First-principles data

gallium arsenide [F$\bar{4}$3m], substitutional Fe solute on the Ga site at a coherent (111) twin boundary, rotational twin, 0 charge state, energy at its bulk site set to zero by HSE06 on r²SCAN geometries (VASP) (remark: not checked against measurements) -> site energy at 1.2 Å from the fault center toward the anion face (hexagonal stacking) -0.023 eV, relative energy of the site with local cubic stacking 2.0 Å from the fault midplane on the cation-face side -0.008 eV
aluminum oxide [R$\bar{3}$c], corundum structure, (0001)[2$\bar{1}$$\bar{1}$0] shear, all other stress components relaxed by r²SCAN -> τ$_{true}$ at shear strain γ = 19.2% 19.2 GPa, τ$_{true}$ at shear strain γ = 21% 0.95 GPa
the gas-phase protolysis Ni(tmeda)Cl2 + HI → Ni(tmeda)ClI + HCl, tmeda: tetramethylethylenediamine by transition-state theory with Eckart tunneling on r²SCAN-D4//ωB97X-D3(BJ) (remark: the same calculation in ωB97M-V missed its lab check on rates) -> log₁₀ of the rate coefficient in cm³ molecule⁻¹ s⁻¹ at 100 °C in the high-pressure limit -11.3, log₁₀ of the rate coefficient in cm³ molecule⁻¹ s⁻¹ at 200 °C in the high-pressure limit -11.9, log₁₀ of the rate coefficient in cm³ molecule⁻¹ s⁻¹ at 300 °C in the high-pressure limit -12.2, log₁₀ of the rate coefficient in cm³ molecule⁻¹ s⁻¹ at 400 °C in the high-pressure limit -12.4
gas-phase reaction Mg(nacnac)2 → Mg(nacnac) + nacnac, nacnac: N,N'-dimethyl-2,4-pentanediiminato by r²SCAN-D4//PBE0-D3(BJ) (remark: not checked against measurements) -> bond dissociation enthalpy, ΔH_298 444.6 kJ mol⁻¹
WF6 adsorbed on Co(0001), with a full layer of H in fcc hollows, coverage 1.19 per nm², intact by r²SCAN+rVV10 -> E$_{def}$,surf 0.00 eV, E$_{def}$(adsorbate) 0.01 eV, interaction term of the adsorption energy, with adsorbate and surface in their deformed geometries -0.38 eV, nonlocal vdW term of the adsorption energy -0.26 eV
conversion of adsorbed Ir(CH$_{2}$CHCHCH$_{2}$) and adsorbed oxygen into adsorbed Ir(CH$_{2}$CHCCH$_{2}$) and adsorbed OH on Ir(211) by harmonic transition-state theory on r²SCAN+rVV10//rev-vdW-DF2 (remark: the same calculation in rev-vdW-DF2 missed its lab check on barriers) -> log10(k$_{f}$/s⁻¹) at 200 °C, per site at unit coverages -7.2, log10(k$_{f}$/s⁻¹) at 300 °C, per site at unit coverages -3.6, log10(k$_{f}$/s⁻¹) at 400 °C, per site at unit coverages -1.1, log10(k$_{rev}$/s⁻¹) at 300 °C, per site at unit coverages -0.4
the reaction H2* → 2 H* on Mo(110) precovered with 1.7 (Cp) per nm², 1.75 nm² cell by optB88-vdW//rev-vdW-DF2 (remark: the same calculation in rev-vdW-DF2 missed its lab check on clean surfaces' barriers) -> activation energy (E$_{a}$) relative to the adsorbed reactant state 0.08 eV, reverse E$_{a}$ relative to isolated adsorbed products 1.04 eV, TS energy vs. gas-phase reactant -0.25 eV
cubic perovskite ScRh$_{3}$B, after r2SCAN structural relaxation by HSE06 + Boltzmann transport with a constant relaxation time (remark: the same calculation in r2SCAN missed its lab check on Hall coefficients for a constant mean free path) -> ordinary R$_{H}$ at 295 K (low-field limit, negative if electron-like) 1.91 ×10⁻¹⁰ m³/C
the gas-phase dissociative ionization e⁻ + GeCl3(NHMe) → GeCl3⁺ + NHMe + 2 e⁻ by B2GP-PLYP-D3(BJ)//ωB97X-D3(BJ) (remark: not checked against measurements) -> 0 K thermochemical limit for the reaction 11.82 eV
InGaZnO$_{4}$ (R3m) containing 3.1×10²¹ cm⁻³ of W_In defects (25% of In sites), crystal with separate Ga and Zn layers, neutral dopants in a periodic supercell, undoped r2SCAN lattice parameters, without SOC by TASK on r²SCAN geometries (remark: not checked against measurements; dopant states pin the Fermi level, so the carrier count is an estimate) -> doped-to-undoped conduction band velocity ratio at the filling level for one electron per dopant, corrected for supercell band folding 0.97, unfolded conduction-band spectral weight at the Fermi level expected for one electron per dopant 94 %, W character of the conduction band at the Fermi level corresponding to one electron per dopant 2.5 %, CB weight on replaced host atom (undoped, at E$_{F}$ for n = N$_{dopant}$) 5.8 %
amorphous In-Ga-Zn oxide (In:Ga:Zn = 10:1:1), In atom (bonded to 6 O; 3.91 Å from the defect) at interstitial H (charge +1; as a hydroxyl; nearest metals In at 2.5 Å, In at 2.7 Å, Ga at 2.7 Å, In at 2.8 Å and In at 2.9 Å) by HSE06 on r²SCAN geometries (remark: such values missed their lab check, which had only other elements; a learned potential made the glass; includes a lasting rearrangement of the glass) -> ¹¹⁵In C_Q 147 MHz
Ge(100)-(2×1), with one H on each dimer atom, ordered monolayer of the alkyne C10H18 (Ge-H* + R-C≡CH → Ge-CH=CHR*, R = octyl), 3.13 molecules per nm², 1 per cell by BEEF-vdW on rev-vdW-DF2 geometries (remark: not checked against measurements) -> grafting energy per molecule from the vapour onto the ungrafted surface (favourable when negative) -2.19 eV
clean (110) surface of tungsten, surface W atom (bonded to 10 W, and to 2 C of the adsorbate; 0.1 Å above the adsorbate-free surface's top heavy atom) beside the adsorbed product of the step CoCp(CO)2 → Co(C5H5)(CO)* + CO*, adsorption density 0.88 nm⁻² by r²SCAN ΔSCF on r²SCAN+rVV10 geometries (remark: its lab check passed, but had no case like this; the product may have lower forms) -> W 4f7/2 core-electron binding energy (CEBE) from E$_{F}$ on a scale anchored to one measured line 31.26 eV, W 4f7/2 core-level shift with respect to the substrate line -0.13 eV, W 4f7/2 initial-state shift vs. the substrate line -0.04 eV, final-state (screening) contribution to the W 4f7/2 binding energy shift from the substrate line -0.09 eV
aminated monoclinic HfO2(001), with 3.8 bridging NH2 and 3.8 bridging OH per nm², etch step *Hf + *OH + HBr(g) → *Hf-Br + H2O(g) (HBr turning OH into H2O), 1.06 nm² cell by r²SCAN+rVV10 (remark: the surface is metastable, as it has a lower form) -> interatomic Hf-Br distance in the activated complex (bond made by the reaction) 3.31 Å, interatomic O-H distance in the activated complex (bond made by the reaction) 1.41 Å, interatomic Br-H distance in the activated complex (bond cleaved by the reaction) 1.58 Å, O–Hf distance at the saddle point, shorter of two bonds broken by the reaction 2.22 Å, r‡(O-Hf), longer of two cleaved bonds 2.25 Å, lower bound on the barrier's imaginary frequency along the reaction coordinate at the transition state 256 cm⁻¹
the gas-phase dissociative ionization e⁻ + CF3Br → CF2Br⁺ + F + 2 e⁻ by ωB97M-V//ωB97X-D3(BJ) -> 0 K thermochemical limit for the reaction 13.51 eV
gaseous SiFCl2, name: dichlorofluorosilyl radical by binary-encounter-Bethe (BEB) theory on Hartree-Fock orbitals with an ωB97M-V threshold (remark: not checked against measurements) -> Maxwellian electron-impact ionization rate coefficient at T$_{e}$ = 2 eV 1.6e-16 m³/s, Maxwellian electron-impact ionization rate coefficient at T$_{e}$ = 3 eV 1.4e-15 m³/s, Maxwellian electron-impact ionization rate coefficient at T$_{e}$ = 5 eV 1e-14 m³/s, Maxwellian electron-impact ionization rate coefficient at T$_{e}$ = 10 eV 5.9e-14 m³/s
a-Ga-Zn-O (cation ratio Ga:Zn = 1:1), O atom (bonded to 3 Ga at 1.83 to 2.00 Å), defect-free quenched configuration #2 by HSE06 on r²SCAN geometries (remark: such values missed their lab check; a learned potential made the glass) -> NQCC C_Q for ¹⁷O -2.71 MHz
yttrium-doped tetragonal ZrO$_{2}$ (space group P42/nmc) with Y on 6.25% of its cation sites and compensating vacancies on 1.56% of its O sites, polar-phase (001) in-plane lattice, ε$_{∥}$ = -1%, this phase in its lowest-energy epitaxial orientation, single quasirandom Zr$_{30}$Y$_{2}$O$_{63}$ supercell by HSE06 on r²SCAN+rVV10 geometries (remark: the same calculation in r2SCAN+rVV10 missed its lab check) -> ΔE relative to the polar Pca2_1 film 5.1 meV per formula unit
aqueous half-reaction [Co(H2PO4)(H2O)5]²⁺ + e⁻ ⇌ [Co(H2PO4)(H2O)5]⁺, ligand, in any protonation state: phosphate by r²SCAN-D4/SMD//B3LYP-D4 with 12 explicit outer waters (remark: the method's mean absolute error on like measurements is 0.30 V; a structure keeps a stray imaginary mode) -> E° vs SHE 1.09 V
solid phase of Ru(C$_{5}$H$_{5}$)(CO)$_{2}$Cl, P21/c molecular crystal with 4 formula units in the primitive unit cell by r²SCAN-D4//rev-vdW-DF2 (remark: the same calculation in rev-vdW-DF2 missed its lab check on differences between like compounds) -> vibrationless sublimation energy Δ$_{sub}$E at 0 K 96.3 kJ mol⁻¹, solid-to-gas enthalpy change at 298 K 90.8 kJ mol⁻¹, dispersion component (D4) of the static energy of sublimation 42.0 kJ mol⁻¹
gas-phase dissociative ionization e⁻ + Al(NMe2)2 → Al(NMe2)⁺ + NMe2 + 2 e⁻ by B2GP-PLYP-D3(BJ)//ωB97X-D3(BJ) (remark: not checked against measurements) -> 0 K thermochemical limit for the reaction 9.80 eV
gaseous ClF2, name: chlorine difluoride by ωB97M-V without VV10//ωB97X-D3(BJ) -> dipole moment 0.65 D
silicon [P6$_{3}$/mmc], 1/3[$\bar{1}$$\bar{1}$23](11$\bar{2}$2) slip, cut between adjacent atomic planes with a spacing of 1.23 Å by PBEsol on r²SCAN geometries (remark: not checked against measurements) -> unstable stacking fault energy γ$_{usf}$ with relaxation only normal to the slip plane 2295 mJ/m²
gaseous B(NMe2)2, name: bis(dimethylamido)boron by ωB97M-V//ωB97X-D3(BJ) (remark: not checked against measurements) -> vertical ionisation energy (VIE) 6.40 eV, adiabatic ionization energy (AIE) 4.81 eV